DFT results

GGA-PBEsol run on w-AlN:B with B at 8.33% of cation sites, (0001) film, -1% biaxial strain, one Al44B4N48 SQS (remark: not checked against measurements) finished: longitudinal sound speed along c at open circuit = 11.14 km/s
RPBE//rev-vdW-DF2 run on CH3CHCH/CoSi2(111) (Si-terminated) (remark: the same calculation in rev-vdW-DF2 missed its lab check) finished: formation energy (against CH4(g) and H2(g)) = 3.21 eV
HSE06 on r²SCAN geometries run on low-density amorphous structure of InGaZnO4 at 5.24 grams per cubic centimetre, In atom (bonded to 6 O; to 5 O without the defect; 2.53 Å from the defect) at interstitial H (charge -1; as a hydroxyl; nearest metals In at 2.4 Å, In at 2.5 Å, Zn at 2.6 Å, Zn at 2.8 Å and Ga at 3.1 Å) (remark: such values missed their lab check, which had only other elements; a learned potential made the glass; metals trap two of the electrons, and in HSE06 such forms are almost never as stable as charge +1; includes a lasting rearrangement of the glass) finished: quadrupole coupling C_Q of ¹¹⁵In = -205 MHz
rev-vdW-DF2//r²SCAN+rVV10 run on ZnMe2 adsorbed on bare α-Al2O3(0001), coverage 0.73 × 10¹⁴ cm⁻², molecular state (remark: not checked against measurements; at best metastable, as a reacted form is lower in r2SCAN+rVV10) finished: adsorption energy (negative if bound) = -0.66 eV
HSE run on wurtzite Al0.83Sc0.17N with La on 12.5% of the cation sites, stress-free, one quasi-random Al34Sc8La6N48 cell (remark: this method missed its lab check) finished: theoretical band gap (counting any defect levels) = 3.51 eV
r²SCAN run on B segregated to the coincidence interface between Mo(110) and body-centered cubic Ta(110), substituting on the most open Mo site, one solute atom per 0.63 nm², matched at 9:8 surface cells, rotated by 19.5°, Ta strained by 1.1% and 1.1% (remark: not checked against measurements; an idealized interface, with no sites tried inside the Ta; an atom of the conductor has entered the other material) finished: segregation energy from an interstitial site in bulk Mo (negative if bound) = -1.94 eV
r²SCAN run on amorphous In-Zn oxide (In:Zn = 5:1), In atom (bonded to 6 O; to 5 O without the defect; 2.92 Å from the defect) at interstitial H (charge -1; as a hydroxyl; nearest metals Zn at 2.5 Å, In at 2.6 Å, In at 2.8 Å, In at 2.9 Å and In at 2.9 Å) (remark: not checked against measurements; a learned potential made the glass; it may ionize in a larger cell; metals trap two of the electrons, and in HSE06 such forms are almost never as stable as charge +1; includes a lasting rearrangement of the glass; without the cell's charged background, about 0.2 eV higher per unit of positive charge; with the core hole its sign may differ) finished: initial-state In 1s binding-energy shift (relative to its element's mean in the defect-free film) = 0.21 eV, initial-state In 1s binding-energy shift (relative to the same atom without the defect) = -0.15 eV
r²SCAN run on IrSi [Pnma], free-standing 0.42 nm thick (101) film, 6 atomic layers, both faces Ir-terminated and cut 0.21 Å above the next Si layer, 300 K, current along [10-1] (remark: not checked against measurements; partly reconstructed from the ideal cut) finished: ballistic conductance per width = 2.17 G₀/nm, ballistic conductance per cross-sectional area = 0.404 ×10¹⁵ S/m², ratio to the bulk's ballistic conductance per area = 1.56, ratio to the bulk's conductivity (at the same constant relaxation time) = 2.20
ωB97M-V/SMD//B3LYP-D4 with 12 explicit outer waters plus a DLPNO-CCSD(T) correction found without them run on displacement of 3 H2O from aqueous [Bi(H2O)8]³⁺ by one C3H3N2⁻ anion to form [Bi(C3H4N2)(OH)(H2O)4]²⁺, ligand, in any protonation state: pyrazole (remark: the same calculation in ωB97M-V/SMD missed its lab check; the method's mean absolute error on like measurements is 2.3 log units) finished: log10 of the binding constant at 25 °C = 15.8
HSE run on beta-Si3N4, Sb-for-N substitution, most stable configuration of each charge state (remark: not checked against measurements) finished: change in formation energy at a hydrostatic volume change of -1.5% (charge +2, Fermi level at the valence band top) = 488 meV, change in formation energy at a hydrostatic volume change of +1.5% (charge +2, Fermi level at the valence band top) = -484 meV, change in formation energy at -2% biaxial strain in the (001) plane (charge +2, Fermi level at the valence band top) = 1647 meV, change in formation energy at +2% biaxial strain in the (001) plane (charge +2, Fermi level at the valence band top) = -1725 meV, change in formation energy at -1% strain under uniaxial stress along [100] in the most favourable orientation (charge +2, Fermi level at the valence band top) = 243 meV, change in formation energy at +1% strain under uniaxial stress along [100] in the most favourable orientation (charge +2, Fermi level at the valence band top) = -246 meV
HSE06 on r²SCAN geometries run on a-In2O3, In atom (with a share of the trapped electrons; neighbours O at 2.07, 2.12, 2.17 and 2.50 Å; nearest metal In at 2.89 Å; 1.9 Å from the defect) at an O vacancy holding one H (charge -1; as H on metal; the missing O was bonded to 3 In; nearest metals In at 1.4 Å, In at 1.9 Å, In at 2.3 Å, In at 3.1 Å and In at 3.8 Å) (remark: such values missed their lab check, which had only other elements; a learned potential made the glass; metals trap two of the electrons, and in HSE06 such forms are almost never as stable as charge +1; the sign means little, as η is near 1) finished: quadrupole coupling C_Q of ¹¹⁵In = -168 MHz, field-gradient asymmetry η = 0.94
rev-vdW-DF2 run on CH3CHCH adsorbed on Mo(110) (remark: some starts fell apart, so it may be short-lived) finished: shortest bond from adsorbate C to surface Mo = 2.21 Å, shortest bond from adsorbate H to surface Mo = 1.98 Å, longest C-H bond length within the adsorbate = 1.17 Å, longest C-C bond length within the adsorbate = 1.52 Å
transition-state theory on HSE06-D3(BJ)//r²SCAN+rVV10 run on amorphous SiO2 with 4.1×10¹⁴ OH/cm², reaction O-H* + EtI → O-C2H5* + HI (EtI = iodoethane), supercell area 1.45 nm², p_gas = 10 Pa (remark: not checked against measurements; one patch of a glass that a learned potential made; the slab has a lower form) finished: Arrhenius activation energy of desorption of the gaseous product (250 °C) = 0.53 eV, log10 of the rate constant of desorption of the gaseous product in s⁻¹ (250 °C) = 10.2
HISS run on an O vacancy with added H near the interface of amorphous Al2O3 on amorphous In3GaZn2O8, 1.3 Å into the amorphous In3GaZn2O8 from interface 1 (remark: one site in one model; a nearby site is lower; a lower state of another sort isn't counted; a lower structure may be missing; the passivant doesn't stay bonded at the defect; includes a wider rearrangement of the stack; not checked against measurements) finished: binding energy (positive if bound) relative to a free H atom (Fermi level at the VBM of amorphous In3GaZn2O8) = 6.06 eV, binding energy (positive if bound) relative to a free H atom (Fermi level at mid-gap of amorphous In3GaZn2O8) = 4.47 eV, binding energy (positive if bound) relative to a free H atom (Fermi level at the CBM of amorphous In3GaZn2O8) = 2.87 eV
optB88-vdW//rev-vdW-DF2 run on decomposition of surface-bound CF2 to surface-bound CF and fluorine adatom on Co(0001) (remark: not checked against measurements) finished: reaction energy (each species adsorbed separately) = -1.29 eV
r²SCAN+rVV10 run on barium-doped HfO2, monoclinic P21/c polymorph, 3.12% cation-site substitution, 1.56% of O sites vacant as compensation, film constrained in plane to the (111) net of the polar phase, biaxially strained by -2%, own lowest-energy orientation, alloy modeled by one Hf31BaO63 SQS (remark: the monoclinic phase is strongly distorted) finished: mean Born effective charge of Ba = 2.88 e, mean Born effective charge of Hf = 5.15 e, mean Born effective charge of O = -2.58 e